Simulation summary

| crystal | symmetry | system | theory | calculated bandgap energy [eV] |
|---|---|---|---|---|
| trigonal Sn$_2$Ir$_2$Mg | P-3m1 | (11-20) plane strained biaxially by +1.5% | HSE06 hybrid DFT | 0.0 |